Calculated properties

crystal; symmetry; case; functional; remark; result
amorphous HfO2 with 6.7 OH per nm²; -; "reaction O-H* + Hf(NMe2)4 → O-Hf(NMe2)3* + HNMe2 (Hf(NMe2)4 = tetrakis(dimethylamido)hafnium) at a full inhibitor layer of pivalic acid (bound by tBuCOOH + OH* → C5H9O2* + H2O; 3.3 per nm²), 1.19 nm² cell, gas at 10 Pa"; transition-state theory on optB88-vdW//r2SCAN+rVV10; "not checked against measurements; a surface atom is drawn up, over an unknown barrier; an unconfirmed saddle; one patch of a glass that a learned potential made; with estimated vibrations"; "Arrhenius activation energy of the surface reaction starting from the adsorbed state at 250 °C 2.38 eV; base-10 logarithm of the unimolecular rate constant from the adsorbed state in s⁻¹ at 250 °C -13.0; log10 of the back-reaction rate constant in s⁻¹ at 250 °C 7.2; log10 γ (γ = reaction probability per collision) at 250 °C -24.9"
4H-SiC; P63mc; Ti–C defect pair (TiSi–CSi), 4H polytype, charge 0, C1 symmetry, local vibrational mode: the 4th highest of 5 found about its light atoms, mostly of atoms other than the defect's C, in a phonon gap; DFT-r2SCAN; "its lab check passed, but had no case like this; the defect has a further local mode, which wasn't calculated"; "ω_harm 683 cm⁻¹; vibrational frequency in the harmonic approximation with the defect's C labelled as ¹³C rather than ¹²C 682 cm⁻¹; ω_harm (¹²C → ¹³C at one C 1.63 Å from defect C) 672 cm⁻¹"
amorphous InGaZnO4 of low density (5.53 g/cm³); -; "O atom (neighbours Ga at 1.83 Å (which has 4 O), Zn at 2.05 Å (5 O), Zn at 2.20 Å (5 O), In at 2.27 Å (6 O); 3.55 Å from the defect) at an O vacancy (charge +2; the missing O was bonded to 1 In, 2 Ga and 1 Zn; nearest metals In at 2.4 Å, Ga at 2.5 Å, Zn at 2.5 Å, Ga at 2.7 Å and Ga at 3.3 Å), 1 eV broadening, energy scale calibrated to ZnO's measured peak"; r2SCAN with half a core hole; "such values missed their lab check; a learned potential made the glass"; "O K-edge absorption threshold (taken at a cross-section of 0.25 Mb) 531.67 eV; E_centroid (O K-edge XAS, 528–548 eV) 538.91 eV; location of the 1st of 3 maxima in the O K-edge absorption cross-section 534.0 eV; absorption peak position E_peak at the O K edge (peak 2 of 3) 536.4 eV; O K-edge XANES peak position (peak 3 of 3) 540.9 eV"
octafluorocyclobutane adsorbed on bare Si(100), with buckled dimers (p(2×2)); -; coverage 0.85 per nm², reacted: split into C4F6 (unbound) and 2 × F (on Si), 2 C-F bonds opened; ωB97M-V//r2SCAN+rVV10; "the same calculation in r2SCAN+rVV10 missed its lab check; other products may be lower"; reactive chemisorption energy, gas-phase reference (negative = exothermic) -4.61 eV
HBr* on β-Ga2O3(010) fluorinated with 2.9 on-top and 8.7 bridging F per nm²; -; coverage 0.73 per nm², reacted: split into Br (on Ga) and H (on F), 1 Br-H bond opened; r2SCAN+rVV10; "not checked against measurements; the surface is metastable, as it has a lower form; other products may be lower"; reactive chemisorption energy, gas-phase reference (negative = exothermic) -1.06 eV
amorphous Si3N4 with 4.3 NH2 and 4.3 NH per 100 Å² of surface; -; "reaction N-H* + HfCp(NMe2)3 → N-Hf(C5H5)(NMe2)2* + HNMe2 (HfCp(NMe2)3 = (cyclopentadienyl)tris(dimethylamido)hafnium) at a full inhibitor layer of pivalic acid (bound by tBuCOOH + NH2* → C5H9O2* + NH3; 3.4 per nm²), 1.16 nm² surface unit cell, gas-phase pressure of 10 Pa"; transition-state theory on optB88-vdW//r2SCAN+rVV10; "not checked against measurements; from a constrained structure, not a true saddle; its edge-sharing tetrahedra may be unusually reactive; one patch of a glass that a learned potential made; the final products' energy is unknown; the slab has a lower form; with estimated vibrations"; "common logarithm of the net per-site reaction rate in s⁻¹ at 150 °C, competition from other reactions ignored -118.5; common logarithm of the net per-site reaction rate in s⁻¹ at 250 °C, competition from other reactions ignored -96.6; common logarithm of the net per-site reaction rate in s⁻¹ at 350 °C, competition from other reactions ignored -81.8"
SiO2 (amorphous); -; reaction Si-O + H2O → Si-OH + H-O of one molecule with one Si-O bond, for one representative 1.63 Å Si–O bond, attacked Si coordinated by 4 O, leaving O by 2 Si, Si–O–Si angle 126°; PBE0-D3(BJ) on r2SCAN+rVV10 geometries; "the same calculation in r2SCAN+rVV10 missed its lab check on reaction energies; a learned potential made the glass"; energy change on reaction, starting from the free gas and the gas-free glass (negative when favoured) 0.69 eV
the reaction RuCp2* → Ru(Cp)* + (Cp)* on Ru(0001) precovered with 1.3 (Cp) per nm²; -; 1.59 nm² cell; optB88-vdW//rev-vdW-DF2; "the same calculation in rev-vdW-DF2 missed its lab check on clean surfaces' barriers; DFT didn't follow the whole path"; "ETS − EIS, with the adsorbed reactant as initial state 1.52 eV; transition-state level on the energy profile, with the gas-phase reactant as zero 0.62 eV"
cubic Mo; Im-3m; Cu diffusion via vacancies, substituting for Mo, as a complex with a vacant Mo site; optB86b-vdW on r2SCAN geometries; not checked against measurements; "Em (3D) 1.17 eV; energy of the highest solute–vacancy exchange transition state above the lowest-energy solute–vacancy pair 0.45 eV; Eb(solute–vacancy), with Eb > 0 for attraction 0.18 eV"
an O vacancy near the interface of monoclinic HfO2(001) on amorphous SiO2; -; 2.2 Å into the amorphous SiO2 from interface 1, total charge 0, reaction: among the atoms of Si-Si + a free H atom, a step that breaks Si-Si and Si-O and forms Si-H; DFT-HSE06; "one path at one site in one model; not checked against measurements"; EFS − EIS -1.19 eV
rhombohedral TiBaO3; -; Ar interstitial (Ar_i); DD-RSH-CAM; "the carriers may be the host's own; a lower state may be missing; the guest may have taken a host atom's site; this method missed its lab check"; lowest value of q among the stable charge states 0.00 e
scission of a ring bond in cyclo[CCHCHCCHCH]*, yielding CHCHCCHCHC*, on W(110); -; -; r2SCAN+rVV10//rev-vdW-DF2; the same calculation in rev-vdW-DF2 missed its lab check; ETS − EIS, with the adsorbed reactant as initial state 0.66 eV
hydroxylated (0001) surface of α-Al2O3 with a bridging OH density of 15.3 nm⁻²; -; reaction OH* + aniline → NHPh* + H2O (surface group's replacement), periodic surface cell, 1.37 nm²; rev-vdW-DF2//r2SCAN+rVV10; not checked against measurements; "precursor-state adsorption energy before reaction (negative = bound) -0.63 eV; energy of the separated products relative to the separated reactants, at the best site found 0.77 eV"
tetragonal Cu2CaSi2; I4/mmm; r2SCAN-relaxed structure; r2SCAN + Boltzmann transport with a constant mean free path; this method missed its lab check; "295 K ordinary Hall coeff. (low field, B along a, − for electrons, + for holes) 1.05 ×10⁻¹⁰ m³/C; low-field ordinary RH (295 K, H ∥ c) -0.073 ×10⁻¹⁰ m³/C; orientationally averaged weak-field ordinary Hall coefficient at 295 K 0.676 ×10⁻¹⁰ m³/C"
bare monoclinic ZrO2(-111); -; ordered monolayer of the amine C18H39N (R-NH2 → RNH2*, R = octadecyl); optB88-vdW on rev-vdW-DF2 geometries; this kind of calculation missed its lab check; most favorable packing density by energy per molecule (2.25 or 4.51) 2.25 molecules/nm²
substitutional Si on the Al site at the Σ5 (210)[001] symmetric tilt grain boundary in L1₂-ordered Al3Sc; -; energetically preferred site, 1.12 nm² of boundary area per solute atom; DFT-r2SCAN; -; "minimum Si-Al distance from the solute 2.54 Å; minimum Si-Sc distance from the solute 2.83 Å; Voronoi polyhedral volume of the Si solute atom 16.3 Å^3"